1. interstitial O in amorphous InGaZnO₄ (cooling rate of 3 × 10¹² K/s), peroxide-type site, coordination in charge state 0: O_a (Ga 1.98 Å, In 2.13 Å), O_b (Zn 2.01 Å, In 2.23 Å): HSE06 hybrid DFT (remark: a learned potential made the glass; not checked against measurements, and a related check on crystals missed; a single hole may be bound too weakly; one site in one model) (-1/0) charge transition level below the CBM 0.84 eV, (-2/-1) charge transition level below the CBM 1.10 eV, (-1/0) charge transition level above the VBM 1.80 eV, (-2/-1) charge transition level above the VBM 1.54 eV